DFT results

Formula & Symmetry & Case & Theory & Result & lab value \\
\hline
AsNiZn & P4/nmm, #129 & - & r²SCAN & mass per unit volume 7.69 g/cm3; energy relative to the most stable decomposition products 21 meV atom⁻¹; cohesive energy Ec 3.24 eV per atom; DOS at the Fermi level 0.42 per eV per atom & - \\
F7TlZr & P21/c, #14 & - & PBEsol & mass per unit volume 5.35 g/cm3 & - \\
SbSe3Y3 & I4132, #214 & - & r2SCAN+rVV10 & mass per unit volume 5.06 g/cm3; energy relative to the most stable decomposition products 29 meV atom⁻¹; cohesive energy Ec 5.36 eV per atom & - \\
AgCa3Si3 & C2/m, #12 & - & r²SCAN & mass per unit volume 3.29 g/cm3; energy relative to the most stable decomposition products 13 meV atom⁻¹; cohesive energy Ec 3.83 eV per atom; DOS at the Fermi level 0.27 per eV per atom & - \\
Cs7F23MgTe5 & P-1, #2 & - & r2SCAN+rVV10 & mass per unit volume 4.59 g/cm3; energy relative to the most stable decomposition products 124 meV atom⁻¹; cohesive energy Ec 3.69 eV per atom & - \\
KSc(CO3)2 & R-3c & - & r²SCAN & mass per unit volume 2.64 g/cm3; energy relative to the most stable decomposition products -98 meV atom⁻¹; cohesive energy Ec 5.98 eV per atom & - \\
Ni(IO3)2 & P3 & - & r²SCAN & mass per unit volume 5.32 g/cm3; energy relative to the most stable decomposition products 22 meV atom⁻¹; cohesive energy Ec 3.19 eV per atom & Ni(IO3)2 (yellow): density = 5.02 g/cm³ (298 K) \\
Mo17RuS36 & Amm2, #38 & - & HSE06+D3 & mass per unit volume 5.33 g/cm3; energy relative to the most stable decomposition products 50 meV atom⁻¹ & - \\
AlRe2 & I4/mmm, #139 & - & r²SCAN & mass per unit volume 15.57 g/cm3; energy relative to the most stable decomposition products -67 meV atom⁻¹; cohesive energy Ec 6.53 eV per atom; DOS at the Fermi level 0.46 per eV per atom & - \\
RaAg2SiSe4 & I222 & - & r2SCAN+rVV10 & mass per unit volume 6.11 g/cm3; energy relative to the most stable decomposition products -11 meV atom⁻¹; cohesive energy Ec 3.85 eV per atom & - \\
Cu18Ni4Te15 & P4mm, #99 & - & r²SCAN & mass per unit volume 6.86 g/cm3; energy relative to the most stable decomposition products 100 meV atom⁻¹; cohesive energy Ec 3.33 eV per atom; DOS at the Fermi level 0.47 per eV per atom & - \\
BiVO4 & Pbcn & - & r²SCAN & mass per unit volume 6.74 g/cm3; energy relative to the most stable decomposition products 8 meV atom⁻¹; cohesive energy Ec 5.16 eV per atom & density = 6.57 g/cm³ (pucherite) \\
CsKSi2 & P23, #195 & - & r²SCAN & mass per unit volume 2.64 g/cm3; energy relative to the most stable decomposition products 16 meV atom⁻¹; cohesive energy Ec 2.86 eV per atom & - \\
In2Li3Pt2Y & R3m, #160 & - & PBEsol & mass per unit volume 8.66 g/cm3; energy relative to the most stable decomposition products 26 meV atom⁻¹; DOS at the Fermi level 0.45 per eV per atom & - \\
ε-NNb & P63/mmc, #194 & - & r²SCAN & mass per unit volume 8.17 g/cm3; energy relative to the most stable decomposition products 246 meV atom⁻¹; cohesive energy Ec 6.70 eV per atom; DOS at the Fermi level 0.65 per eV per atom & NNb (NaCl type, Fm-3m): cohesive energy = 7.49 eV per atom; NNb (phase not stated): density = 8.41 g/cm³ (X-ray) \\
Al4F30In4MgNi & P-1, #2 & - & r2SCAN+rVV10 & mass per unit volume 4.33 g/cm3; energy relative to the most stable decomposition products 6 meV atom⁻¹; cohesive energy Ec 4.67 eV per atom & - \\
Ba3S7SnTi & P63, #173 & - & r²SCAN & mass per unit volume 3.84 g/cm3; energy relative to the most stable decomposition products 9 meV atom⁻¹; cohesive energy Ec 4.68 eV per atom & - \\
PdCu3 & P63/mmc & - & r²SCAN & mass per unit volume 9.96 g/cm3; energy relative to the most stable decomposition products 11 meV atom⁻¹; cohesive energy Ec 4.04 eV per atom; DOS at the Fermi level 0.35 per eV per atom & - \\
Be3Cu2Ni4Si3 & I4/mmm, #139 & - & r²SCAN & mass per unit volume 6.47 g/cm3; energy relative to the most stable decomposition products 40 meV atom⁻¹; cohesive energy Ec 4.67 eV per atom; DOS at the Fermi level 0.30 per eV per atom & - \\
AuCa3I5 & P-3m1, #164 & - & r2SCAN+rVV10 & mass per unit volume 4.68 g/cm3; energy relative to the most stable decomposition products 55 meV atom⁻¹; cohesive energy Ec 3.58 eV per atom & - \\
HfNi3Cu2 & R3m & - & r²SCAN & mass per unit volume 10.76 g/cm3; energy relative to the most stable decomposition products 42 meV atom⁻¹; cohesive energy Ec 4.98 eV per atom; DOS at the Fermi level 0.43 per eV per atom & - \\
AlKTe2 & I4/mcm, #140 & - & r2SCAN+rVV10 & mass per unit volume 4.21 g/cm3; energy relative to the most stable decomposition products -84 meV atom⁻¹; cohesive energy Ec 3.37 eV per atom & - \\
N4TiZr2 & Pnma, #62 & - & r²SCAN & mass per unit volume 5.84 g/cm3; energy relative to the most stable decomposition products 55 meV atom⁻¹; cohesive energy Ec 6.75 eV per atom & - \\
YZr5GeN2Te & Pmmn & - & r²SCAN & mass per unit volume 7.07 g/cm3; cohesive energy Ec 6.07 eV per atom; DOS at the Fermi level 0.361 per eV per atom & - \\
KLa2Sb2Te2Th & R-3m, #166 & - & r2SCAN+rVV10 & mass per unit volume 6.11 g/cm3; energy relative to the most stable decomposition products 13 meV atom⁻¹; cohesive energy Ec 4.81 eV per atom; DOS at the Fermi level 0.25 per eV per atom & - \\
Ga2La3Se7 & P3, #143 & - & r2SCAN+rVV10 & mass per unit volume 5.86 g/cm3; energy relative to the most stable decomposition products 0 meV atom⁻¹; cohesive energy Ec 4.87 eV per atom & - \\
Pd2STe3 & P63/mmc, #194 & NM calculation & r2SCAN+rVV10 & mass per unit volume 7.61 g/cm3; cohesive energy Ec 3.55 eV per atom; DOS at the Fermi level 0.587 per eV per atom & - \\
Cl2HfI & Pmmn, #59 & - & r2SCAN+rVV10 & mass per unit volume 5.01 g/cm3; energy relative to the most stable decomposition products 35 meV atom⁻¹; cohesive energy Ec 4.36 eV per atom & - \\
KCr22S36 & P-1 & - & r2SCAN+U & mass per unit volume 3.25 g/cm3; energy relative to the most stable decomposition products 57 meV atom⁻¹; DOS at the Fermi level 0.41 per eV per atom & - \\
Sb2Ti & Pnnm, #58 & - & r2SCAN+rVV10 & mass per unit volume 7.34 g/cm3; energy relative to the most stable decomposition products 39 meV atom⁻¹; cohesive energy Ec 3.91 eV per atom; DOS at the Fermi level 0.27 per eV per atom & - \\
Hf2LuN3O & Cmcm, #63 & - & r²SCAN & mass per unit volume 11.44 g/cm3; energy relative to the most stable decomposition products -15 meV atom⁻¹; cohesive energy Ec 7.27 eV per atom & - \\
CuGaGeP4Si & I-4, #82 & - & r2SCAN+rVV10 & mass per unit volume 3.97 g/cm3; energy relative to the most stable decomposition products 2 meV atom⁻¹; cohesive energy Ec 4.08 eV per atom & - \\